[GLLB-SC] ordered Ge0.5Si0.5O2 (space group #65), P = 3 GPa: computed smallest direct gap = 5.678 eV
[PET-MAD-S 1.6 (machine-learned potential)] Cs2InAs (space group Amm2) (remark: without LO-TO splitting): highest zone-center phonon = 171 cm-1
[PBEsol] BaMgBiF (barium magnesium bismuth fluoride) (space group #129), -2% (001) biaxial strain: volume = 25.7 Å³/atom
[PBEsol] Rb2AgAlBr6 (space group Fm-3m) (remark: without LO-TO splitting): highest zone-center phonon = 272 cm-1
[PET-MAD-S 1.6 (machine-learned potential)] Pd2In2Sn (space group P-3m1): lowest optical phonon at the zone centre (negative if imaginary) = 74.33 cm⁻¹
[r2SCAN] CaO3 (calcium oxide) (space group #41), (001)-plane biaxial strain: +1.5%, cell clamped out of plane: static dielectric constant = 9.2
[LDA] GaIn2AsSb2 (space group #115), P = 8 GPa: volume = 26.5 Å³/atom
[PBEsol] TiCu3S4 (titanium copper sulfide) (space group #121): formation energy = -0.63 eV/atom
[MACE-MPA-0 (machine-learned potential)] Ta3Rh5 intermetallic (space group #65), +1.6% (001) biaxial strain (remark: without LO-TO splitting): highest zone-center phonon = 186 cm-1
[HSE06] BaSc2Y (space group P4/mmm): computed band gap = 0.00 eV
[HSE06] Te3SeO8 (space group #5), P = 8 GPa: computed smallest direct gap = 4.427 eV
[GFN1-xTB (tight binding)] Ga3PAs2 (space group #156), +1% uniaxial deformation along [0001]: volume = 23.6 Å³/atom
[MS1] Li4ZnN2 (lithium zinc nitride) (space group #166): formation energy = -0.43 eV/atom
[r2SCAN] In2GaTe3 (space group P-3m1), -2% biaxial strain in the (0001) plane: density of states within about 0.2 eV of the Fermi level = 0.384 states/eV per atom, Drude plasma energy (mean over directions) = 5.683 eV, Drude plasma energy (in the basal plane) = 5.675 eV, resistivity times mean free path, ρλ (mean over directions) = 14.25 10⁻¹⁶ Ω m², resistivity times mean free path, ρλ (in the basal plane) = 14.20 10⁻¹⁶ Ω m², resistivity times mean free path, ρλ (along c) = 14.36 10⁻¹⁶ Ω m²
[HSE06] Ba3Ag2Cd2As4 (space group P-3m1): formation energy = -0.86 eV/atom
[r2SCAN] Lu2HfO5 (lutetium hafnium oxide) (space group #63): electron effective mass = 0.47 m_e